Calculations on SrScGaGeO6 (space group P21/c) with r2SCAN yield a magnetization M of 0.00 μ_B/atom.
With r2SCAN, we obtain for LuHfN2 (space group I41/amd) a magnetization M of 0.00 μ_B/atom.